Calculated properties

- bixbyite In2O3 (space group Ia-3), interstitial Na, charge +1, no free-carrier scattering: PBEsol (partly with r2SCAN force constants) + T-matrix and Boltzmann transport (remark: the same calculation in r2SCAN missed its lab check on dopants that give free carriers; the defect's scattering is probably a little low) lattice thermal conductivity κ$_{L}$ (300 K, 1e17 defects/cm³) 12.8 W m⁻¹ K⁻¹, lattice thermal conductivity κ$_{L}$ (300 K, 1e18 defects/cm³) 12.8 W m⁻¹ K⁻¹, phonon thermal conductivity at 300 K and a defect density of 1 × 10¹⁹ cm⁻³ 12.7 W m⁻¹ K⁻¹, κ$_{L}$ at 300 K with 1 × 10²⁰ defects/cm³ 11.7 W m⁻¹ K⁻¹, lattice thermal conductivity at 300 K for a defect concentration of 1 × 10²¹ cm⁻³ 8.32 W m⁻¹ K⁻¹
- amorphous multicomponent oxide with In, Ga and Zn cations in a mole ratio of 1:4:1, O atom (of a hydroxyl; neighbours Ga at 1.87 Å (which has 4 O), In at 2.25 Å (6 O); H at 0.971 Å; 0.97 Å from the defect) at interstitial H (charge +1; as a hydroxyl; nearest metals Ga at 2.3 Å, In at 2.8 Å, Ga at 3.0 Å, Zn at 3.1 Å and Ga at 3.2 Å): DFT (r2SCAN) (remark: not checked against measurements; a learned potential made the glass; includes a lasting rearrangement of the glass; without the cell's charged background, about 0.2 eV higher per unit of positive charge; with the core hole its sign may differ) O 1s binding energy shift in the initial-state approximation, relative to the O mean in the pristine film 0.70 eV, initial-state O 1s core-level binding energy shift relative to the same atom in the defect-free structure 1.47 eV
- the reaction HCHO* → HCO* + H* on Ir(111) precovered with 2.9 PF3 per nm², 1.03 nm² cell: harmonic transition-state theory on rev-vdW-DF2 (remark: this method missed its lab check on clean surfaces' barriers; any barrier to entering the layer is left out; the saddle is mainly another motion than the bond's breaking) log10(s$_{r}$) at 300 °C, with s$_{r}$ the reactive sticking coefficient without blocking by the layer 0.0
- As dangling bond (backed by two Ga) with added SH near the interface of Al2O3 on As-terminated GaAs(001), d = 0.7 Å into GaAs, interface 1: upper As-term. GaAs(001)/Al$_{2}$O$_{3}$: TASK (remark: one site in one model; one charge is only metastable; a lower structure may be missing; the passivant also bonds to other atoms; the same calculation in HSE06 missed its lab check) energy of the +2/+1 transition level relative to the valence-band edge of GaAs -0.26 eV
- molybdenum silicide MoSi$_{2}$ (space group I4/mmm), magnesium impurity atoms dissolved, chemical potentials bounded by the elemental phases or spontaneous vacancy formation, competing compounds not considered: RPBE on r2SCAN geometries (remark: the same calculation in r2SCAN missed its lab check; may not be converged with the cell's size; this route is in doubt) Mo-rich equilibrium activation enthalpy of diffusion via V_Si, with its most stable site as the zero of energy 2.31 eV, equilibrium activation energy Q for diffusion via Si vacancies in the Si-rich limit, measured from its lowest-energy site 3.00 eV
- bare Ta(110), ordered monolayer of the phosphonic acid C12H11O3P (R-PO(OH)2 → RPO3H* + ½ H2, R = biphenyl-4-yl): r2SCAN+rVV10 on rev-vdW-DF2 geometries (remark: not checked against measurements; a small difference, which magnifies errors) incremental reaction energy per added molecule (3.72 → 4.35 nm⁻², negative if exothermic) -3.2 eV
- amorphous In-Ga-Zn oxide (In:Ga:Zn = 1:3:2), Ga atom (neighbours O at 1.84, 1.85 and 1.85 Å; H at 1.56 Å; nearest metal Ga at 2.96 Å; 1.56 Å from the defect) at interstitial H (charge -1; as H on metal; nearest metals Ga at 1.6 Å, Zn at 1.8 Å, Ga at 3.1 Å, In at 3.2 Å and Ga at 3.3 Å): HSE06 on r2SCAN geometries (remark: such values missed their lab check; a learned potential made the glass; usually not the lowest form at this charge; the sign means little, as η is near 1) ⁷¹Ga quadrupolar coupling constant C_Q 22.7 MHz, η$_{Q}$ 0.92
- Sb_Ru substitutional defect in amorphous Ru$_{50}$Ti$_{50}$, averaged over sites: RPBE on r2SCAN geometries (remark: not checked against measurements; a learned potential made the glass; sites were chosen for an easy hop of the host's atom) attractive interaction energy with a neighbouring Ru vacancy (negative if repulsive) 0.36 eV